Simulation summary

bcc Fe in No. 229 | LDA | average DOS within approximately ±0.2 eV of the Fermi level: 0.906 states/eV per atom | average Fermi velocity: 4.223 10⁵ m/s | electron spin polarization in an energy window around EF: 45.83 % | Hill-averaged shear modulus GH: 107.8 GPa | polycrystalline Young's modulus (Hill): 281.7 GPa | elastic tensor component C11: 347.2 GPa; vs experiment: shear modulus = 82 GPa (polycrystal, electrolytic), Young's modulus = 206 GPa (ferrite), C11 = 237 GPa (α, single crystal)
Ga3 In1 P3 Sb1 in No. 25, uniaxial [100] strain of -2.4% | GGA-PBE | average DOS within approximately ±0.2 eV of the Fermi level: 0.048 states/eV per atom | strain energy per atom: 4.574 meV per atom | longitudinal stress in uniaxial tension (+) or compression (−): -2.345 GPa